First-principles data

Co6Nb3PtW3 (Cm, No. 8) by LDA (remark: doubtful: it includes the strain energy of another functional's geometry) -> formation energy -0.19 eV per atom
Al3C3Gd (P6_3/mmc, No. 194) by PBE+U -> formation energy -0.24 eV per atom
TaRhIrCo (Pmmm) by PBE -> formation energy -0.49 eV per atom
Al3Ba3LaO12Ta (Amm2, No. 38) by PW91 (remark: doubtful: it includes the strain energy of another functional's geometry) -> formation energy -2.94 eV per atom